Compound & Space group & Method & Result \\
\hline
BiSnPt$_2$ZrSc & P$\bar{4}$m2 & r²SCAN & ρ 10.66 g/cc; cohesive energy E$_c$ 5.53 eV per atom \\
K-Ag-Au compound K$_2$AgAu$_2$ & Immm & GGA-PBEsol & ρ 7.20 g/cc; formation energy ΔE$_{cp}$ relative to the most competing phases 0 meV/atom; electronic DOS g(E$_F$) 0.25 per eV per atom \\
Li-Mg-Cu-Ga compound LiMgCuGa & F$\bar{4}$3m & GGA-PBEsol & ρ 4.82 g/cc; formation energy ΔE$_{cp}$ relative to the most competing phases 21 meV/atom; electronic DOS g(E$_F$) 0.23 per eV per atom \\
Bi$_2$GeS$_4$ & R$\bar{3}$m & r²SCAN+rVV10 & ρ 6.05 g/cc; formation energy ΔE$_{cp}$ relative to the most competing phases 68 meV/atom; cohesive energy E$_c$ 3.41 eV per atom \\
Gd7Mo7O30 & R-3 & r²SCAN+U & ρ 6.93 g/cc; formation energy ΔE$_{cp}$ relative to the most competing phases 39 meV/atom \\
Pb4Cu2Se3S2 & C2/m & r²SCAN & ρ 7.47 g/cc; formation energy ΔE$_{cp}$ relative to the most competing phases 44 meV/atom; cohesive energy E$_c$ 3.46 eV per atom \\
InGa3As4 & I-42m & r²SCAN & ρ 5.38 g/cc; formation energy ΔE$_{cp}$ relative to the most competing phases 12 meV/atom \\
Al$_6$ZnMn$_2$Sb$_6$Te$_3$ & R3 & r²SCANh & ρ 4.50 g/cc; formation energy ΔE$_{cp}$ relative to the most competing phases 26 meV/atom \\